First-principles data

NbMnPb [P-62m] by DFT (PBEsol) → magnetization M 0.9 μB per atom
GeO2 [C2221] by DFT (PBEsol) → density 3.543 g/cm³, unit-cell edge length a 5.011 Å, c-axis length 8.647 Å; vs experiment: GeO2 (phase not stated): density = 4.25 g/cm³
MnCoPd3Cu3 [Pmm2] by DFT (PBE) → average volume per atom 14 Å^3/atom
ordered PbZr0.5Ti0.5O3 [Pmm2] by DFT-LDA (remark: doubtful) → reciprocal of the direction-averaged inverse hole effective mass 0.497 m0